We ran r²SCAN on Li8Ti3TaN8 (space group P-3m1) and found that its atomic volume is 8.9 Å³/atom.